Calculated properties

Task: estimate the GGA-PBEsol result for Ti$_{4}$Ag$_{9}$C$_{3}$ (P2/m).
Answer: E$_{form}$ -0.36 eV/atom

Q: What does r2SCAN meta-GGA give for Pb5Bi4SnGeTe13 (P1)?
A: The E$_{form}$ is -0.32 eV/atom.

Task: estimate the r2SCAN meta-GGA result for SnGeSe$_{4}$ (P4$_{1}$22).
Answer: E$_{form}$ -0.27 eV/atom

Q: What does r2SCAN meta-GGA give for BaMg$_{2}$Si$_{2}$O$_{7}$ (Pnma)?
A: The E$_{form}$ is -3.12 eV/atom.

Q: What does HSE06 hybrid DFT give for Cu2NiGeO4 (C2/m)?
A: The E$_{form}$ is -1.23 eV/atom.

Task: estimate the r²SCAN+U result for Rb$_{3}$CuO$_{2}$ (P4$_{1}$2$_{1}$2).
Answer: E$_{form}$ -1.18 eV/atom

Task: estimate the r²SCAN+U result for Na$_{6}$Fe$_{3}$(PO$_{4}$)$_{4}$ (P-1).
Answer: E$_{form}$ -2.32 eV/atom

Q: What does r2SCAN meta-GGA give for Ni$_{2}$Al$_{2}$GeSi (Pnma)?
A: The E$_{form}$ is -0.46 eV/atom.

Task: estimate the r2SCAN meta-GGA result for dysprosium oxide (R-3c).
Answer: E$_{form}$ -3.86 eV/atom
In the lab, Dy2O3 (C-type (bcc), Ia-3) shows a formation enthalpy of -1865 kJ/mol (298.15 K).

Q: What does r2SCAN meta-GGA give for Sc$_{9}$W$_{11}$Ge$_{4}$Si$_{12}$ (Pm)?
A: The E$_{form}$ is -0.54 eV/atom.

Q: What does r2SCAN meta-GGA give for BaCd$_{3}$Sn$_{4}$P$_{8}$ (P-4)?
A: The E$_{form}$ is -0.20 eV/atom.

Task: estimate the HSE06 hybrid DFT result for ScGa2O4 (C2/m).
Answer: E$_{form}$ -2.51 eV/atom